First-principles data

We ran PBE on BaFeGe (Pnma) and found that its mean atomic volume is 26.7 Å³/atom.
We ran PBEsol on Sr2ZrSnO6 (I4/m, tetragonal) (under biaxial strain of +0.75% in the (100) plane) and found that its mean atomic volume is 13.6 Å³/atom.
We ran PBE on Mg2SSe (P4/mmm, tetragonal) (+0.75% strain applied along the [110] axis) and found that its mean atomic volume is 20.0 Å³/atom.
We ran PBEsol on RuNbO4 (Cmmm, orthorhombic) and found that its mean atomic volume is 11.0 Å³/atom.
When PbSiCSn (P3m1, trigonal) is calculated with r2SCAN, the mean atomic volume is 21.6 Å³/atom.
We ran PW91 on TiTaC2 (P4/mmm, tetragonal) and found that its mean atomic volume is 10.7 Å³/atom.
When multilayer Ti3C2 MXene (at 4 GPa) is calculated with PBEsol, the mean atomic volume is 11.7 Å³/atom.
We ran PBE on C2Si (Imm2) and found that its mean atomic volume is 8.9 Å³/atom.